DFT results

| Crystal | Symmetry | System | Method | Remark | Result |
|---|---|---|---|---|---|
| Si surface vacancy on C49 TiSi$_{2}$(021) (Si-terminated) | - | without surface reconstruction | PBEsol | not checked against measurements; another, rearranged cut of this plane is lower; this ideal face wouldn't be stable in equilibrium | effective formation energy at 300 °C relative to the stoichiometric bulk crystal 0.41 eV |
| Si-site vacancy at the Pd/Si-terminated surface of the Fe$_{2}$P-type Pd$_{2}$Si(0001) slab | - | non-reconstructed surface, lowest-γ termination | r2SCAN | not checked against measurements; the crystal distorts easily, so it may depend on the cell | effective formation energy at 300 °C relative to the stoichiometric bulk crystal 0.84 eV |
| Al adatom on the CsCl-type RhAl(211) surface with mixed Al/Rh termination | - | without surface reconstruction | r2SCAN | not checked against measurements; this ideal face wouldn't be stable in equilibrium | effective formation energy at 300 °C relative to the stoichiometric bulk crystal 0.12 eV |
| NiAl | Pm-3m | interstitial Al | r2SCAN | not checked against measurements; its lowest form is Al on Ni's site plus Ni interstitial | effective defect formation energy in the stoichiometric compound at 300 °C 5.63 eV; complex binding energy for Al on Ni's site and Ni interstitial (positive = bound) 0.60 eV |
| Cu adatom on Al/Cu-terminated D513 Cu2Al3(10-10) | - | non-reconstructed surface, lowest-γ termination | PBEsol | not checked against measurements; its lowest form is Cu on Al's site plus Al adatom; a lower form of the defect may exist; this ideal face wouldn't be stable in equilibrium | effective formation energy at 300 °C relative to the stoichiometric bulk crystal 0.33 eV |
| copper dialuminide (CuAl$_{2}$) | I4/mcm | Cu on Al's site paired with one Al vacancy | r2SCAN | this method missed its lab check on diffusion in compounds | effective defect formation energy in the stoichiometric compound at 300 °C 1.81 eV |
| calcium disilicide (CaSi$_{2}$) | R$\bar{3}$m | Ca-Si divacancy | r2SCAN | this method missed its lab check on diffusion in compounds; uses lower magnetic states in which it wasn't relaxed | effective defect formation energy in the stoichiometric compound at 300 °C 2.17 eV |
| Al$_{6}$Re | Cmcm | Vac$_{\mathrm{Re}}$ | RPBE | the same calculation in r2SCAN missed its lab check on diffusion in compounds | effective defect formation energy in the stoichiometric compound at 300 °C 1.07 eV |